{"compound": "amorphous Ga-Zn-O with Ga:Zn = 2:1", "system": "O atom (neighbours Ga at 1.83 Å (which has 5 O), Ga at 1.88 Å (5 O), Zn at 1.91 Å (4 O)), quenched sample no. 7, free of defects, convolved with a 1 eV broadening function, energies calibrated on the observed peak of ZnO", "method": "LAK with a full core hole on r2SCAN geometries", "remark": "not checked against measurements; a learned potential made the glass", "maximum cross-section σ_max of the 1st of 2 O K-edge absorption peaks [Mb]": 1.24, "maximum cross-section σ_max of O K-edge absorption peak 2 of 2 [Mb]": 0.57}
{"compound": "Si substituting for C near the SiO2/4H-SiC interfaces on the (0001) and (000-1) faces, model 3", "system": "in 4H-SiC at a depth of 0.7 Å from its Si-face (0001) interface with SiO2 (no. 1), 4 Si in the site's first shell", "method": "TASK", "remark": "one site in one model; one charge is only metastable; the same calculation in HSE06 missed its lab check", "Et − Ev (+2/+1), 4H-SiC [eV]": -0.68, "Et − Ev (+2/0), 4H-SiC [eV]": -0.42, "Et − Ev (+1/0), 4H-SiC [eV]": -0.16}
{"compound": "In-Ga-Zn oxide (amorphous, 2:1:3 metal atomic ratio)", "system": "O atom (bonded to 2 In and 2 Zn at 2.03 to 2.32 Å), quenched structure 6, no defects", "method": "r2SCAN with semicore states", "remark": "such values missed their lab check; a learned potential made the glass", "¹⁷O NMR quadrupolar coupling parameter C_Q [MHz]": -2.55}
{"compound": "gas-phase protolysis MoH2Cp2 + HN(CH3)2 → MoH(N(CH3)2)Cp2 + H2", "method": "PW6B95-D3(BJ)//ωB97X-D3(BJ)", "remark": "the same calculation in ωB97M-V missed its lab check on transition metals' reaction enthalpies", "enthalpy of reaction at 298 K [kJ mol⁻¹]": 48.1}
{"compound": "HfO2 on GaAs(110)", "system": "As dangling bond (backed by three Ga) (charge 0; spin moment 1 μB; 1.1 Å into the GaAs from the interface; nearest its centre are As at 0.0 Å, Ga at 2.4 Å and Ga at 2.5 Å) in a stack", "method": "PBEsol on HSE06 geometries", "remark": "atoms' shifts narrowly missed their lab check; one small model of the interface", "defect-induced As 3d core-level binding-energy shift without final-state effects, for an individual atom 3.8 Å from the defect centre [eV]": 0.07, "defect-induced ΔEB(As 3d) (initial state, averaged over 2 atoms 3.9 Å from the defect center, lower of 2 distinct values there) [eV]": -0.04, "defect-induced initial-state As 3d binding-energy shift for one atom 3.9 Å from the defect center (higher-valued of 2 site types at that distance) [eV]": 0.03, "defect-induced As 3d core-level binding energy shift (initial-state approximation, mean of 2 atoms at 4.0 Å from the defect centre) [eV]": 0.00, "defect-induced Hf 4f core-level binding-energy shift without final-state effects, for an individual atom 4.0 Å from the defect centre [eV]": -0.02, "defect-induced As 3d core-level binding-energy shift without final-state effects, for an individual atom 4.1 Å from the defect centre [eV]": -0.02}
{"compound": "hydroxylated monoclinic HfO2(001), with 7.6 bridging OH per nm²", "system": "Xe atom (no bond to the surface) of reacted XeF2 (split into Xe (with no bond to the surface) and 2 × F (on Hf)), coverage 0.95 per nm²", "method": "HSE06 ΔSCF on r2SCAN+rVV10 geometries", "remark": "not checked against measurements; other products may be lower", "Xe 3d5/2 BE shift from Xe with 2 bonded F neighbors in XeF2 vapor [eV]": -4.51}
{"compound": "reaction Al(CH3CH(CH2)CH3)(Cp)* → Al(CH3CH(CH2)CH3)* + (Cp)* on Al/Cu-terminated θ-CuAl2(101)", "method": "RPBE//rev-vdW-DF2", "remark": "this method puts whole depositions too far uphill", "ΔEr (each adsorbed species calculated separately) [eV]": -0.24}
{"compound": "Cl/Cu(100) at a coverage of 1.0 atoms/nm²", "system": "recoil ejection of Cu from the surface, kick along the outward normal to Cu, 8 Cu-Cu and 1 Cu-Cl bonds to the surface, 1.67 Å below the highest atom, 1.01 nm² cell at 0 K, one trajectory at 5.337 eV recoil", "method": "r2SCAN molecular dynamics", "net upward shift of the copper atom 14.33 fs into the trajectory [angstrom]": 0.57, "net upward shift of the copper atom 26.5 fs into the trajectory [angstrom]": 1.01, "net upward shift of the copper atom 42.7 fs into the trajectory [angstrom]": 1.53, "net upward shift of the copper atom 60.83 fs into the trajectory [angstrom]": 2.04, "net upward shift of the copper atom 82.05 fs into the trajectory [angstrom]": 2.55, "net upward shift of the copper atom 107.79 fs into the trajectory [angstrom]": 3.03}
{"compound": "t-phase HfO2 (P42/nmc) with 12.5% La (cation-site basis) and 3.12% compensating O vacancies (O-site basis)", "system": "epitaxially strained to the (111) plane of the polar phase at +2% biaxial strain, in its own lowest-energy orientation, single Hf28La4O62 SQS", "method": "r2SCAN+rVV10", "remark": "this method missed its lab check; the tetragonal cell is distorted, and is tetragonal only on average", "excess energy over the monoclinic thin film [meV per formula unit]": -51.3}
{"compound": "wurtzite Zn0.67Mg0.33O with Hf on 4.17% of the cation sites and compensating vacancies on 4.17% of the cation sites", "system": "stress-free, one quasi-random Zn28Mg16Hf2O48 cell, lowest unconstrained path found for polarization reversal in 48 formula units", "method": "DFT (LDA)", "remark": "not checked against measurements", "polarisation switching barrier [meV per formula unit]": 16.7}
{"compound": "In-Ga-Zn oxide (amorphous, 1:3:2 metal atomic ratio)", "system": "Ga atom (bonded to 4 O; 3.53 Å from the defect) at an O vacancy with one H 2.2 Å away (charge -1; as H on metal; the missing O was bonded to 3 Ga; the metals nearest to the vacant site are Ga at 1.6 Å, Ga at 1.6 Å, Ga at 2.5 Å, Ga at 3.2 Å and Ga at 3.3 Å)", "method": "DFT-r2SCAN", "remark": "not checked against measurements; a learned potential made the glass; metals trap two of the electrons, and in HSE06 such forms are almost never as stable as charge +1; without the cell's charged background, about 0.2 eV higher per unit of positive charge; with the core hole its sign may differ", "initial-state contribution to the Ga 1s binding energy shift from the average over Ga atoms in the defect-free film [eV]": -0.12, "initial-state chemical shift of the Ga 1s XPS binding energy from the same atom's defect-free value [eV]": -0.17}
{"compound": "surface reaction Rh(acac)(CO)2* → Rh(CH3C(O)CHC(CH2)O)(CO)2* + H* on the Rh(211) surface carrying 11.2 preadsorbed B per square nanometre", "system": "1.78 nm² cell, acac: acetylacetonate", "method": "harmonic transition-state theory on rev-vdW-DF2", "remark": "this method missed its lab check on clean surfaces' barriers; may be too fast, as any rise to the separated fragments isn't counted", "log10 of the probability of reaction per surface impingement from the gas at 300 °C": 0.0}